Calculated properties

Compound  Space group  Functional  Formation energy [eV per atom]
BaRu₂GeAs  No. 107  PET-OMat-S (machine-learned potential)  -0.54